r²SCAN gives tetragonal Mg-Cu-Zn compound MgCuZn (space group P-4m2) a formation energy per atom of -0.18 eV per atom.
r²SCAN predicts that orthorhombic Au-In-Sn compound Au4In3Sn (space group Pmm2) has a formation energy per atom of -0.23 eV per atom.
r²SCAN predicts that monoclinic calcium gallium silicide (Ca3Ga4Si2) (space group C2/m) has a formation energy per atom of -0.57 eV per atom.
r²SCAN predicts that rhombohedral rubidium thallium aluminum fluoride (RbTl2Al3F12) (space group R-3m) has a formation energy per atom of -3.38 eV per atom.
r²SCAN gives tetragonal Sc2Mg2Ag2AuZn (space group P-4m2) a formation energy per atom of -0.42 eV per atom.
r²SCAN gives AgGa2 (space group I4/mcm) a formation energy per atom of 0.11 eV per atom.
r²SCAN+U predicts that Li3Mg2WO6 (space group C2/m) has a formation energy per atom of -2.52 eV per atom.
r²SCAN predicts that tetragonal Ti-Ni-Pt compound TiNi2Pt9 (space group P4/mmm) has a formation energy per atom of -0.37 eV per atom.